Computed values

ordered SrIn0.75Ga0.25 [Pmm2, orthorhombic] was studied in r²SCAN, where its single-crystal elastic constant C11 equals 33.2 GPa, its single-crystal elastic constant C12 equals 22.3 GPa, its single-crystal elastic constant C13 equals 18.0 GPa, its single-crystal elastic constant C22 equals 64.3 GPa, its single-crystal elastic constant C23 equals 19.0 GPa and its single-crystal elastic constant C33 equals 59.2 GPa.